| compound | case | method | remark | result |
|---|---|---|---|---|
| hydroxylated h-La2O3(0001) with 10.0 OH nm⁻² | B atom (in B2H6; bonded to 3 H, and to O of the surface) of reacted B2H6 (rearranged), coverage 0.83 per nm² | PBEsol ΔSCF on r2SCAN+rVV10 geometries | its lab check passed, but had no case like this; one of several forms of this termination; the surface is metastable, as it has a lower form; other products may be lower; a little less sure, as it converged slowly | B 1s core ionization energy (relative to the vacuum level of the surface with no adsorbate, calibrated using one experimental peak) 193.85 eV |
| pristine monoclinic HfO2(001) | B atom (bonded to 3 F, and to O of the surface) of intact adsorbed BF3, coverage 0.95 per nm² | PBEsol ΔSCF on r2SCAN+rVV10 geometries | its lab check passed, but had no case like this; the surface is metastable, as it has a lower form; partly dissociated, with a bond stretched by over 18%; at best metastable, as a reacted form is lower; a bond of the surface opens | B 1s core ionization energy (relative to the vacuum level of the surface with no adsorbate, calibrated using one experimental peak) 199.98 eV |
| pristine MgO(100) | B atom (bonded to 3 F, and to O of the surface) of intact adsorbed BF3, coverage 0.71 per nm² | HSE06 ΔSCF on r2SCAN+rVV10 geometries | its lab check passed, but had no case like this | B 1s core ionization energy (relative to the vacuum level of the surface with no adsorbate, calibrated using one experimental peak) 198.59 eV |
| adsorbate-free Al (111) facet | B atom (in BH2; bonded to 2 H, and to 3 Al of the surface) of the adsorbed product of the step BH3 → BH2* + H*, coverage 0.91 per nm² | PBEsol ΔSCF on r2SCAN+rVV10 geometries | its lab check passed, but had no case like this; the product may have lower forms | binding energy of the B 1s photoemission line (zero at the Fermi level, calibrated using one measured line) 187.81 eV |